Calculations on Ag1 B2 Li1 O4 (space group I-4, #82) with HSE06 yield a computed smallest direct gap of 5.302 eV.
Calculations on Co2 Dy1 Ti2 (space group I4/mmm, #139) with PBEsol yield a density of states within about 0.2 eV of the Fermi level of 2.403 states/eV per atom, a spin polarisation near the Fermi level of -63.49 % and a largest spin moment on one atom of 4.782 μB.